Simulation summary

Cu2CdGeSe2S2 in P1 was studied in r2SCAN meta-GGA, where its cell volume per atom equals 21.4 A^3/atom.
PtSSe in P3m1, #156 was studied in HSE06+D3(BJ) (remark: doubtful: it relaxed to a cell whose proportions differ from the given one's by over 8%), where its cell volume per atom equals 17.9 A^3/atom.
cesium lithium selenide (CsLiSe) in P4/nmm, #129 was studied in GGA-PBEsol, where its cell volume per atom equals 27.9 A^3/atom.
Within MACE-MPA-0 (machine-learned potential), InGaS2Se in Cm, #8 (+1.5% (001) biaxial strain) is found to have a cell volume per atom of 27.0 A^3/atom.